Calculated properties

Q: What does r2SCAN+rVV10//rev-vdW-DF2 give for the elementary step SiHCl2* + * → SiHCl* + Cl* on Rh(100) (remark: the same calculation in rev-vdW-DF2 missed its lab check; further bonds break past the saddle)?
A: The activation barrier from the adsorbed reactant is 0.00 eV.